DFT results

Formula & Symmetry & System & Functional & Result \\
\hline
ScBN2 & Cm & +1.6% biaxial strain in the (100) plane & PBEsol & energy relative to the unstrained cell 6.171 meV/atom; mean in-plane stress, positive in tension 6.440 GPa \\
ScInAl2O6 & R3 & +1% biaxial strain in the (11-20) plane & PBEsol & energy relative to the unstrained cell 1.942 meV/atom; mean in-plane stress, positive in tension 3.085 GPa \\
WSSe & P-6m2 & -3% biaxial strain in the (0001) plane & SevenNet-0+D3(BJ) (machine-learned potential) & energy relative to the unstrained cell 26.75 meV/atom; mean in-plane stress, positive in tension -7.713 GPa \\
ordered Cd0.25Zn0.75Se & P-43m & +0.8% biaxial strain in the (001) plane & MACE-MPA-0 (machine-learned potential) & energy relative to the unstrained cell 0.540 meV/atom; mean in-plane stress, positive in tension 0.423 GPa \\
In3Al3AsSb5 & Pmm2 & -1% biaxial strain in the (001) plane & MACE-MPA-0+D3(BJ) (machine-learned potential) & energy relative to the unstrained cell 1.083 meV/atom; mean in-plane stress, positive in tension -0.573 GPa \\
V3Cr3Ga2 & Pmm2 & +1.12% shear strain between [001] and [010] & PET-OMat-S (machine-learned potential) & energy relative to the unstrained cell 0.422 meV/atom; shear stress 0.865 GPa \\
BaS2 & C2/c & +6.75% shear strain between [100] and [010] & PBE & energy relative to the unstrained cell 5.083 meV/atom; shear stress 0.802 GPa \\
ordered W0.5Mo0.5Se2 & Pmma & +3% biaxial strain in the (100) plane, other dimensions held & MACE-MPA-0+D3(BJ) (machine-learned potential) & energy relative to the unstrained cell 26.73 meV/atom; mean in-plane stress, positive in tension 6.495 GPa \\